First-principles data

DFT-r2SCAN run on L21 Cu2MnAl, Se in dilute solid solution (remark: it replaces Cu) finished: ΔH_sol at saturation = 2.89 eV, relaxation volume ΔV_rel = 10.7 Å³ per solute atom
DFT-r2SCAN run on zinc-blende GaAs, boron-copper pair (B(Ga)–Cu(Ga)) finished: acceptor level (0/-) above Ev = 0.12 eV, double acceptor level (-/2-) above Ev = 0.48 eV
DFT-r2SCAN run on Zr-Ta-Nb compound ZrTa4Nb5 (space group P4/mmm), (101) surface, TaNb termination above TaNb and ZrNb finished: E_surf = 2.36 J m⁻²
r²SCAN with HSE06 band edges run on molybdenum nitride MoN2 (space group P63/mmc), nitrogen vacancy defect, reservoirs: phases into which the host would decompose finished: formation energy at the VBM for charge state +1 = 2.17 eV, formation energy at the VBM for charge state 0 = 2.53 eV, formation energy at the VBM for charge state -1 = 3.19 eV, formation energy at the VBM for charge state -2 = 4.65 eV, formation energy at the VBM for charge state -3 = 6.64 eV